DFT results

Y₃Ir₂AuZn₃ (P-62m) / r2SCAN / plasma frequency: 3.40 eV / rms Fermi velocity: 4.14 ×10⁵ m/s / resistivity times mean free path: 20.3 ×10⁻¹⁶ Ω m² / lowest plasma frequency: 2.81 eV / highest plasma frequency: 4.35 eV / resistivity times mean free path along best axis: 11.3 ×10⁻¹⁶ Ω m²
BaSr₂Al₂P₄ (C2/m) / r2SCAN+rVV10 / electron density of states mass: 0.58 m_e / effective density of conduction states at 300 K: 1.1e+19 per cm³ / distance to the next conduction band: 0.82 eV / hole mass: 0.54 m_e / hole density of states mass: 0.99 m_e / effective density of valence states at 300 K: 2.5e+19 per cm³
La5Pd5Pt2 (C2/m) / r2SCAN / permittivity at 633 nm (ε1): 0.36 / permittivity at 633 nm (ε2): 15
Y₂Cu₁₂Al₅ (R-3m) / r2SCAN / electrons per atom (filled shells, Y 4d): 2.2 / band centre from the Fermi level (filled shells, Y 4d): -2.27 eV / electrons per atom (filled shells, Cu 3d): 9.7 / band centre from the Fermi level (filled shells, Cu 3d): -3.27 eV / electrons per atom (filled shells, Al 3p): 2.7 / band centre from the Fermi level (filled shells, Al 3p): -3.88 eV